First-principles data

| Formula | Space group | Case | Method | Remark | Result |
|---|---|---|---|---|---|
| LaAuO2 | R-3m | - | QSGW | - | computed minimum vertical band gap 4.886 eV |
| Lu2Sc2S4Br3Cl | Fmm2 | - | optB86b-vdW | - | direction-averaged hole mass mh (harmonic mean) 0.603 mₑ |
| MnPd2PtO6 | Cmmm | +1.5% biaxial strain in the (001) plane, other dimensions held | PBEsol+DMFT | - | largest long-lived d-shell local moment in the paramagnetic state 4.799 Bohr magnetons; instantaneous d-shell moment (maximum over sites) 4.820 Bohr magnetons |
| In5AlP4Sb2 | P3m1 | +1.5% uniaxial strain along [1-100] | SevenNet-l3i5 (machine-learned potential) | - | lowest zone-centre optic mode frequency (negative when imaginary) 21.62 cm-1 |
| K2ScSbTe2S2 | P2/m | - | SevenNet-0+D3(BJ) (machine-learned potential) | - | formation energy -1.1 eV/atom |
| In3AlPAs3 | Pmm2 | external pressure of 4 GPa | B3LYP | - | computed bandgap energy 1.3 eV |
| TaP | I41md | - | optB88-vdW | - | lowest zone-centre optic mode frequency (negative when imaginary) 137.5 cm-1 |
| Ti2Ag | I4/mmm | -1% [100] uniaxial strain | HSE06 | - | lowest zone-centre optic mode frequency (negative when imaginary) 127.3 cm-1 |
| MnCo2Pt | P4/mmm | - | PBEsol+DMFT | - | largest long-lived d-shell local moment in the paramagnetic state 3.623 Bohr magnetons; instantaneous d-shell moment (maximum over sites) 3.780 Bohr magnetons |
| MoTa2W3 | Cmm2 | - | EAM (force field) | - | atomic volume 16 Å3/atom |
| Sc4S4TeSe | C2/m | - | r²SCAN | doubtful | direction-averaged hole mass mh (harmonic mean) 0.328 mₑ |
| Al6P5As | P-4m2 | -0.8% [001] uniaxial strain | RS-DDH | - | computed minimum vertical band gap 2.140 eV |
| Na2CdSnSe4 | I-4 | - | MACE-MPA-0 (machine-learned potential) | - | lowest zone-centre optic mode frequency (negative when imaginary) 43.48 cm-1 |
| Ta2WTi3 | Amm2 | - | GGA-PBEsol | - | formation energy 0.0 eV/atom |
| Fr2CsI3Cl6 | C2/m | - | GGA-PBEsol | - | ε∞ (isotropic average) 3.587; isotropically averaged refractive index n(λ → ∞) 1.894 |
| wurtzite ZnS | - | +2% (10-10) biaxial strain | CHGNet 0.3.0+D3(BJ) (machine-learned potential) | - | E_strain 5.292 meV per atom; average in-plane stress (tensile positive) 2.143 GPa |
| Hg3S2Te | I-4m2 | - | Stillinger-Weber (force field) | - | lowest zone-centre optic mode frequency (negative when imaginary) 51.97 cm-1 |
| BeCd2Te3 | Cc | - | GGA-PBEsol | - | εs 11 |
| Cd8S6SeTe | R3m | +2% [0001] uniaxial strain | r²SCAN50 | - | atomic volume 27 Å3/atom |
| Cu3TaS3Te | R3m | - | LDA | - | lowest zone-centre optic mode frequency (negative when imaginary) 83.01 cm-1 |
| Rb2CdZnF6 | Fm-3m | - | PET-MAD-S 1.6 (machine-learned potential) | - | atomic volume 15 Å3/atom |
| MnCo | Pmma | - | HSE06 | - | atomic volume 10 Å3/atom |
| ZnTeO4 | P2/c | - | r²SCAN | - | effective mass of electrons 0.27 mₑ |
| AgGa3As2S2 | P-4m2 | - | BLYP | - | lowest zone-centre optic mode frequency (negative when imaginary) 40.98 cm-1 |